{"compound": "SrPtO3", "space_group": "Pnma", "method": "r2SCAN meta-GGA", "bulk modulus [GPa]": 127}
{"compound": "Ag₄₇BiS₂₄ (120) surface", "space_group": "Amm2, orthorhombic", "method": "r2SCAN meta-GGA", "remark": "perhaps lowered by a distortion", "surface energy [J/m2]": 0.33}
{"compound": "N₂SnSr₂Zn", "space_group": "P4mm, tetragonal", "method": "r2SCAN meta-GGA", "bulk modulus [GPa]": 65}
{"compound": "Ga₂PSb", "space_group": "I-42d, tetragonal", "system": "interstitial H", "method": "the study of a defect (r²SCAN+rVV10, against HSE06's band edges)", "defect's formation energy in mid-gap, under the growth that favours it [eV]": 1.93}
{"compound": "HfLa₇Ni₈O₃₂", "space_group": "P1, triclinic", "method": "r²SCAN+U", "remark": "the magnetic order is undecided", "largest atomic moment [μB]": 1.61, "magnetisation [T]": 0.18, "lead of parallel spins over the best other order [meV per magnetic atom]": 1}
{"compound": "Ba₂₄O₃₂RuThZr₂", "space_group": "P4/mmm, tetragonal", "method": "r2SCAN meta-GGA", "remark": "the magnetic order is undecided", "largest atomic moment [μB]": 2.13, "magnetisation [T]": 0.04, "lead of parallel spins over the best other order [meV per magnetic atom]": 0.0}
{"compound": "AlTe (0001) surface", "space_group": "P-6m2, hexagonal", "method": "band alignment (HSE06, as a correction to r²SCAN+rVV10)", "limiting barrier from rutile TiO2 by HSE06 [eV]": -3.54, "barrier for holes from rutile TiO2 by HSE06 [eV]": -3.54, "barrier for electrons from rutile TiO2 by HSE06 at the most stable face [eV]": 1.38}
{"compound": "SnTe₅", "space_group": "P2/m, monoclinic", "method": "r²SCAN+rVV10", "energy of formation [eV/atom]": -0.06}
{"compound": "As₄Cu₃La₃", "space_group": "I-43d, cubic", "system": "elements: metals", "method": "r²SCAN+rVV10", "remark": "another defect is cheaper", "energy of the cheapest swap of two unlike atoms [eV]": 4.28}
{"compound": "Pr₅Sn₂Te₂", "space_group": "I4/mmm, tetragonal", "method": "r2SCAN meta-GGA", "energy of formation [eV/atom]": -1.19}
{"compound": "Si₂W (101) surface", "space_group": "Fddd, orthorhombic", "method": "r2SCAN meta-GGA", "surface energy [J/m2]": 1.75}
{"compound": "Co₂Ti₃", "space_group": "P4/mmm, tetragonal", "method": "r2SCAN meta-GGA", "volume [Å³/atom]": 14.1}
{"compound": "MnSiSr", "space_group": "P4/nmm, tetragonal", "method": "r²SCAN+rVV10", "energy of formation [eV/atom]": -0.13}
{"compound": "Al₆Au₂Ti₃Zn", "space_group": "P4/mmm, tetragonal", "method": "r²SCAN+rVV10", "shear modulus [GPa]": 82, "Young's modulus [GPa]": 204}
{"compound": "Li2CaLuMgGaN4", "space_group": "P21/m", "method": "r2SCAN meta-GGA", "bulk modulus [GPa]": 125}
{"compound": "Hf₂N₂Po", "space_group": "C2/c, monoclinic", "system": "elements: metals", "method": "r2SCAN meta-GGA", "remark": "another defect is cheaper", "energy of the cheapest swap of two unlike atoms [eV]": 11.41}